Simulation summary

Q: What does LDA give for Li$_{2}$CdGe (lithium cadmium germanide) (space group Fm$\bar{3}$m, cubic) (remark: doubtful: it includes the strain energy of another functional's geometry)?
A: The energy of formation is -0.30 eV per atom.

Task: estimate the HSE06 result for the Ta-Mo-Fe compound Ta$_{3}$Mo$_{2}$Fe (space group P4/mmm, tetragonal) (remark: doubtful: it includes the strain energy of another functional's geometry).
Answer: energy of formation -0.10 eV per atom

Q: What does r2SCAN give for Sc$_{6}$IrAs$_{2}$ (scandium iridium arsenide) (space group P$\bar{6}$2m, hexagonal)?
A: The energy of formation is -1.02 eV per atom.

Task: estimate the LDA result for Cu$_{2}$SiSSe$_{2}$ (space group Cmc2$_{1}$, orthorhombic) (remark: doubtful: it includes the strain energy of another functional's geometry).
Answer: energy of formation -0.28 eV per atom